Calculations on the electron-attachment-induced cleavage of vapor-phase WSF3 into neutral WSF2 and the atomic fluorine anion with CCSD(T)//ωB97X-D3(BJ) (remark: not checked against measurements; some of this molecule's thresholds have a large triples correction) yield a thermochemical threshold energy at 0 K of 1.42 eV.
Calculations on the reaction TaCp(CO)3* → Ta(CO)3* + (Cp)* on Al-terminated Al3Ta(110) with harmonic transition-state theory on RPBE//rev-vdW-DF2 (remark: the path may rise further; only an estimate, as no saddle converged) yield a log10 of the forward rate constant in s⁻¹ (200 °C) of -2.9, a log10 of the forward rate constant in s⁻¹ (300 °C) of 0.0, a log10 of the forward rate constant in s⁻¹ (400 °C) of 1.9 and a log10 of the backward rate constant in s⁻¹ (300 °C, per site at unit coverages) of -5.4.
With r²SCAN+rVV10, we obtain for the reaction [C4H10O3Si]H* + MoO2Cl2 → [C4H10O3Si]MoOCl2(OH)* at a full inhibitor layer of butyltrihydroxysilane (bound by Si(nBu)(OH)3 → SiC4H11O3* + ½ H2; 5.6 per nm²) on bare TiN(100) slab (1.78 nm² cell) (remark: not checked against measurements; a higher saddle may lie on the way) a transition-state energy (relative to the separated reactants) of 1.75 eV and an activation barrier (from the adsorbed state) of 2.15 eV.
With RPBE//rev-vdW-DF2, we obtain for decomposition of adsorbed SiCl(CH3)3 to adsorbed SiCl(CH3)2 and adsorbed CH3 on the Ir(111) surface (remark: not checked against measurements) a reaction energy (each species adsorbed separately) of -0.63 eV.
With r²SCAN+rVV10, we obtain for single Li atom on freestanding graphene with a V3 defect (remark: not checked against measurements; leaving the opening costs more) a barrier to pass through the sheet from where it lands of 0.30 eV.
With PBEsol + non-self-consistent spin-orbit coupling on rescaled r²SCAN geometries, we obtain for a free-standing (110) slab, 2.95 nm thick, of cubic RuAl (ruthenium monoaluminide) (space group Pm-3m) (14 atomic layers, 300 K, current along [001]) (remark: not checked against measurements; functionals differ widely on its moments) a ballistic conductance per width of 44.4 G₀/nm, a ballistic conductance per cross-sectional area of 1.17 ×10¹⁵ S/m², a ratio to the bulk's ballistic conductance per area of 0.923 and a ratio to the bulk's conductivity (at the same constant relaxation time) of 0.757.
Calculations on interstitial Hf in diamond cubic Si (space group Fd-3m) (net spin 2 μB at charge +2 and 3 μB at charge +1) with HISS (remark: the spin is unsure) yield a mass-weighted displacement ΔQ between the charge states (+2/+1) of 0.97 amu^½ Å and a largest displacement of an atom between the charge states (+2/+1) of 0.06 Å.
With DFT-r2SCAN, we obtain for an O vacancy near the interface of amorphous Al2O3 on amorphous In3GaZn2O8 (0.6 Å into the amorphous In3GaZn2O8 from interface 2, total charge 0, reaction: the O vacancy + H2 → 2 H on its cations) (remark: one path at one site in one model; more than one step, with one saddle converged; a lower spin state wasn't relaxed; not checked against measurements) a forward barrier of 0.45 eV.
Calculations on the reaction C4H7O2* + H* → nPrCOOH at a full inhibitor layer of butanoic acid (bound by nPrCOOH + NH2* → C4H7O2* + NH3; 4.3 per nm²) on a-Si3N4 with 4.3 NH2/nm² and 4.3 NH/nm² (1.16 nm² cell) with transition-state theory on optB88-vdW//r²SCAN+rVV10 (remark: r2SCAN+rVV10 missed its lab check on layers' densities and losses; a higher saddle may lie on the way; its edge-sharing tetrahedra may be unusually reactive; one patch of a glass that a learned potential made; the loss may only thin the layer; the slab has a lower form; with estimated vibrations) yield a log10 of the net rate per site in s⁻¹, ignoring competing reactions (150 °C) of -33.2, a log10 of the net rate per site in s⁻¹, ignoring competing reactions (250 °C) of -23.5, a log10 of the net rate per site in s⁻¹, ignoring competing reactions (350 °C) of -16.9 and a log10 of the net rate per site in s⁻¹, ignoring competing reactions (450 °C) of -12.2.
Calculations on an O atom (bonded to 3 In and 1 Ga; 3.10 Å from the defect) at an O vacancy holding two H (charge +2; as one H on metal and a hydroxyl; the missing O was bonded to 3 In; nearest metals In at 1.9 Å, In at 2.1 Å, In at 2.3 Å, In at 3.1 Å and Ga at 3.3 Å) in amorphous indium gallium zinc oxide with an atomic ratio of In:Ga:Zn = 2:1:1 with DFT-r2SCAN (remark: such values missed their lab check; a learned potential made the glass) yield a quadrupole coupling C_Q of ¹⁷O of -1.48 MHz and a field-gradient asymmetry η of 0.81.
With PBEsol ΔSCF on r²SCAN+rVV10 geometries, we obtain for a surface Al atom (bonded to 3 O, and to F of the adsorbate; 0.6 Å above the adsorbate-free surface's top heavy atom) beside intact adsorbed WF6 on clean α-Al2O3(0001) slab (coverage 0.73 per nm²) (remark: its lab check passed, but had no case like this; partly dissociated, with a bond stretched by over 18%; at best metastable, as a reacted form is lower; a bond of the surface opens) a core-level Al 2p3/2 binding-energy shift (relative to the substrate's own line) of 0.81 eV.
Calculations on GaN (P63mc) with Be on 2.08% of the Ga sites (9.2×10²⁰ cm⁻³) (periodic array of neutral dopants, at the undoped r2SCAN lattice, no spin-orbit coupling) with TASK on r²SCAN geometries (remark: not checked against measurements) yield a computed band gap of the undoped host of 2.980 eV.